First-principles data

At the PBEsol level, Mg2CdZnTe4 (space group Pm, No. 6) shows a lowest optical phonon at the zone centre (negative if imaginary) of 33.85 cm⁻¹. At the LDA level, Al2AsSb (space group P3m1) shows a lowest optical phonon at the zone centre (negative if imaginary) of 57.09 cm⁻¹. At the MACE-MPA-0 (machine-learned potential) level, CuCo4Ni3 (space group P-4m2, No. 115) shows a lowest optical phonon at the zone centre (negative if imaginary) of 144.4 cm⁻¹. At the GFN1-xTB (tight binding) level, WMoS2Se2 (space group Pm, No. 6) (biaxially strained by -4.5% in the (001) plane, cell otherwise fixed) shows a lowest optical phonon at the zone centre (negative if imaginary) of 119.3 cm⁻¹.